First-principles data

crystal	space group	functional	result
Ca2CoAuN	P4/mmm	r2SCAN meta-GGA	modulus of rigidity 45.3 GPa; Young's modulus E 115 GPa; Poisson ratio (ν) 0.27; density 6.48 g/cm³; bulk modulus of elasticity 79.0 GPa; universal anisotropic index 1.1
RhSc2Zn	Pmma, #51	r2SCAN meta-GGA	closest Sc–Rh contact distance 2.75 Å; closest Sc–Zn contact distance 2.84 Å
AgCoLa4	C2/c, #15	r2SCAN meta-GGA	Curie temperature T_C 156 K; molecular-field ordering temperature 250 K; asymptotic Curie temperature 250 K; energy span of the magnon dispersion 275 meV
ThH2S	Pmmn	r2SCAN meta-GGA	CBM effective mass 1.00 m_e